Calculated properties

formula	symmetry	system	theory	remark	result
amorphous multicomponent oxide with In, Ga and Zn cations in a mole ratio of 4:2:3	-	Zn atom (with a share of the trapped electrons; neighbours O at 1.93, 2.00 and 2.08 Å; nearest metal In at 2.52 Å; 1.8 Å from the defect) at an O vacancy with one H 2.7 Å away (charge -1; as H on metal; the missing O was bonded to 1 In, 1 Ga and 1 Zn; the metals nearest to the vacant site are Zn at 1.8 Å, In at 1.8 Å, In at 2.8 Å, In at 2.9 Å and Ga at 3.1 Å)	r2SCAN	not checked against measurements; a learned potential made the glass; metals trap two of the electrons, and in HSE06 such forms are almost never as stable as charge +1; without the cell's charged background, about 0.2 eV higher per unit of positive charge; with the core hole its sign may differ	initial-state Zn 1s binding-energy shift (relative to its element's mean in the defect-free film) 0.27 eV; initial-state Zn 1s binding-energy shift (relative to the same atom without the defect) 0.44 eV
a-SiO2 (4.1 OH/nm²)	-	Ti atom (in I2Ti; bonded to 2 I, and to 2 O of the surface) of the adsorbed product of the step O-H* + O-TiI3* → (O)2TiI2* + HI (earlier: TiI4 binds at O-H and loses I as HI), areal coverage of 0.69 per square nanometer	HSE06 ΔSCF on r2SCAN+rVV10 geometries	its lab check passed, but had no case like this; one small patch, and a learned potential made the glass; the surface is metastable, as it has a lower form; its calibration, in a metal, may not carry over; the product may have lower forms; less sure for a transition metal in a compound	core-level Ti 2p3/2 binding energy (from the vacuum level of the adsorbate-free surface, calibrated to one measured line) 463.43 eV
S vacancy plus H close to the interface between amorphous HfO2 and a WS2 monolayer	-	1.5 Å from interface 1 in monolayer WS2	HSE06+D3(BJ)	one site in one model; one charge is only metastable; the passivant doesn't stay bonded at the defect; its depth differs with its charge; this method missed its lab check	transition level above valence band of monolayer WS2 (-1/-2) 2.26 eV
H2O2 adsorbed on Ir(111) already carrying 2.9 CH2CHCH2 adsorbates per square nanometre	-	supercell area of 1.03 nm²	r2SCAN+rVV10//rev-vdW-DF2	the same calculation in rev-vdW-DF2 missed its lab check on clean surfaces	adsorption energy (negative if bound) -0.71 eV
nickel disilicide (NiSi2)	Fm-3m, #225	hydrogen at an interstitial site (H(i)), alternative low-energy site, H coordinated by 1 Ni, 1.57 Å from the nearest ideal Ni position	r2SCAN	-	shortest H-Ni distance 1.48 Å
initially bare Rh(100), after adsorbing 3.5 Br per nm²	-	removal of one surface atom as RhBr3(g), 1.15 nm² cell	r2SCAN+rVV10	not checked against measurements; an upper bound; its electronic state is in doubt	removal energy (at the easiest site found, with any ligands taken from the surface) 9.26 eV
hydroxylated monoclinic HfO2(001), with 7.6 bridging OH per nm²	-	reaction O-H* + O-ZnEt* → (O)2Zn* + C2H6 (later ligand exchange; following O-H* + ZnEt2 → O-ZnEt* + C2H6; the grafted Zn is bonded to two O and one OH of the surface), cell area 1.06 nm²	RPBE//r2SCAN+rVV10	r2SCAN+rVV10 missed its lab check on barriers	activation barrier 1.76 eV
gaseous MoO2((CH3)3CNH)I	-	-	ωB97X-D3(BJ)	-	dipole moment 4.96 D